Relaxed structures from a DFT study of these cases:
- Si3H8 adsorbed on bare Si0.5Ge0.5(100), with buckled dimers (p(2×2))
- the reaction Si3H8 → SiH(SiH3)2* + H* on bare Si0.5Ge0.5(100), with buckled dimers (p(2×2))
- the reaction Si3H8 → SiH2(SiH3)* + SiH3* on bare Si0.5Ge0.5(100), with buckled dimers (p(2×2))
- the reaction Si3H8 → Si2H5* + SiH3* on bare Si0.5Ge0.5(100), with buckled dimers (p(2×2))

They can include metastable forms and reference structures, such as a clean host or a free molecule. Learned potentials proposed many of the starting structures, and made any amorphous part.

A slab (Ge28H24Si31), relaxed in r2SCAN+rVV10 with the first 32 atoms held:
83
Lattice="11.0667 0 0 0 11.0667 0 0 0 30" pbc="T T F"
H 3.598 0.842 6.015
H 9.121 0.841 6.005
H 4.704 1.916 6.021
H 10.257 1.954 6.036
H 0.807 3.582 6.037
H 6.372 3.599 6.016
H 1.93 4.685 6.029
H 7.483 4.721 6.046
H 9.133 6.326 6.044
H 3.584 6.371 6
H 4.724 7.488 6.036
H 10.237 7.505 6.044
H 0.831 9.102 6.049
H 6.342 9.119 6.042
H 1.928 10.234 6.016
H 7.467 10.225 6.018
Ge 2.767 0 6.959
Ge 8.3 0 6.959
Si 0 2.767 6.959
Ge 5.533 2.767 6.959
Ge 2.767 5.533 6.959
Si 8.3 5.533 6.959
Si 0 8.3 6.959
Si 5.533 8.3 6.959
Si 1.383 1.383 8.343
Ge 6.917 1.383 8.343
Si 4.15 4.15 8.343
Ge 9.683 4.15 8.343
Si 1.383 6.917 8.343
Si 6.917 6.917 8.343
Ge 4.15 9.683 8.343
Ge 9.683 9.683 8.343
Si 2.713 2.824 9.679
Si 0.054 5.517 9.7
Ge 5.54 5.52 9.723
Ge 2.762 8.265 9.743
Si 8.247 8.313 9.683
Si 5.535 11.063 9.719
Ge 0.005 0.04 9.759
Ge 8.347 2.719 9.784
Ge 4.097 1.402 10.998
Si 6.944 4.133 11.049
Ge 9.657 6.907 10.964
Si 1.408 9.698 11.053
Si 9.739 1.391 11.236
Si 1.363 4.144 11.151
Ge 4.165 6.896 11.225
Ge 6.89 9.676 11.164
Si 8.321 5.495 12.321
Ge 5.526 2.784 12.407
Ge 0.006 8.308 12.358
Si 2.764 11.052 12.382
Ge 8.321 0.006 12.625
Si 0.037 2.775 12.592
Si 5.524 8.308 12.625
Ge 2.724 5.506 12.653
Si 7.007 6.818 13.75
Si 1.524 1.388 13.866
Ge 9.584 4.182 13.879
Si 9.73 9.604 13.912
Si 4.035 9.702 13.878
Ge 6.956 1.517 14.018
Ge 4.125 4.011 14.031
Ge 1.338 7.065 13.971
Si 4.842 0.678 14.643
Si 0.73 10.406 14.619
Si 6.215 4.878 14.838
Si 10.574 6.003 15.103
Ge 8.815 7.709 15.09
Ge 3.167 2.226 15.528
Ge 2.354 8.821 15.467
Ge 7.953 3.231 15.564
H 4.711 7.483 16.379
H 6.022 5.468 16.524
Si 5.781 6.86 17.196
Si 7.766 8.11 17.193
Si 11.062 5.483 17.328
H 7.319 9.525 17.325
H 1.022 4.407 17.379
H 0.53 6.687 18.021
H 9.851 5.024 18.059
H 8.587 7.754 18.38
H 5.242 6.439 18.515

A slab (Ge28H24Si31), relaxed in r2SCAN+rVV10 with the first 32 atoms held:
83
Lattice="11.0667 0 0 0 11.0667 0 0 0 30" pbc="T T F"
H 3.598 0.842 6.015
H 9.121 0.841 6.005
H 4.704 1.916 6.021
H 10.257 1.954 6.036
H 0.807 3.582 6.037
H 6.372 3.599 6.016
H 1.93 4.685 6.029
H 7.483 4.721 6.046
H 9.133 6.326 6.044
H 3.584 6.371 6
H 4.724 7.488 6.036
H 10.237 7.505 6.044
H 0.831 9.102 6.049
H 6.342 9.119 6.042
H 1.928 10.234 6.016
H 7.467 10.225 6.018
Ge 2.767 0 6.959
Ge 8.3 0 6.959
Si 0 2.767 6.959
Ge 5.533 2.767 6.959
Ge 2.767 5.533 6.959
Si 8.3 5.533 6.959
Si 0 8.3 6.959
Si 5.533 8.3 6.959
Si 1.383 1.383 8.343
Ge 6.917 1.383 8.343
Si 4.15 4.15 8.343
Ge 9.683 4.15 8.343
Si 1.383 6.917 8.343
Si 6.917 6.917 8.343
Ge 4.15 9.683 8.343
Ge 9.683 9.683 8.343
Si 2.713 2.824 9.669
Si 0.044 5.516 9.698
Ge 5.549 5.516 9.726
Ge 2.764 8.267 9.738
Si 8.252 8.314 9.69
Si 5.544 11.061 9.717
Ge 11.06 0.042 9.76
Ge 8.345 2.722 9.794
Ge 4.112 1.417 10.977
Ge 9.657 6.901 10.98
Si 1.406 9.697 11.036
Si 1.345 4.132 11.134
Si 6.956 4.147 11.075
Ge 4.181 6.91 11.216
Ge 6.906 9.689 11.172
Si 9.719 1.38 11.253
Si 2.731 0.04 12.321
Ge 5.554 2.769 12.412
Si 8.284 5.55 12.38
Ge 11.034 8.342 12.352
Si 0.045 2.751 12.592
Ge 2.751 5.472 12.596
Si 5.553 8.304 12.624
Ge 8.344 11.039 12.68
Si 4.065 9.795 13.746
Si 1.501 1.331 13.85
Ge 9.575 4.135 13.901
Si 7.036 6.911 13.882
Ge 1.344 6.985 13.928
Ge 6.925 1.5 14.024
Ge 4.086 3.993 14.032
Si 9.73 9.521 13.951
Si 6.194 4.863 14.646
Si 10.302 6.247 14.677
Si 4.829 0.66 14.835
Si 0.451 10.632 15.034
Ge 2.247 8.951 15.091
Ge 3.063 2.264 15.538
Ge 7.844 3.284 15.544
Ge 8.693 7.866 15.463
H 6.303 9.099 16.394
H 5.07 0.096 16.51
Si 10.997 0.107 17.249
Si 3.235 8.598 17.233
Si 5.263 9.775 17.206
H 9.933 1.149 17.268
H 3.627 7.176 17.433
H 1.114 0.621 17.986
H 10.492 9.968 17.958
H 2.407 9.037 18.386
H 5.829 10.212 18.509
